Computed values

Li2Al2Se3Te (Pm)
functional: r2SCAN+D3(BJ)
computed minimum direct band gap: 1.238 eV

M'-type yttrium orthotantalate
functional: HSE06
m_e*: 1.64 m_e

ZrTe5 (zirconium pentatelluride) (Cmcm)
functional: HSE06
remark: doubtful: it includes the strain energy of another functional's geometry
ΔE_f: -0.60 eV atom⁻¹

In4BiS3 (I4/mmm), at 1.5 GPa
functional: PBEsol
DOS within ~0.2 eV of E_F: 0.359 states/eV per atom

SnGeSe2 (P4/mmm)
functional: PBEsol
bulk modulus: 60 GPa

Be3Zn3SeTe5 (P3m1)
functional: SCAN+rVV10
computed minimum direct band gap: 1.320 eV

TlMgSbBr6 (P-31m)
functional: r2SCAN0
remark: doubtful: it includes the strain energy of another functional's geometry
ΔE vs. P312 order: 42.29 meV/atom

FeCo3Ni (P21/m)
functional: r2SCAN
ρ: 8.833 g cm⁻³
average nearest-neighbor distance ⟨d_NN⟩: 2.443 Å
lattice parameter a: 5.573 Å
b lattice parameter: 3.516 Å
c lattice constant: 5.590 Å
β angle of the conventional unit cell: 90.40 degrees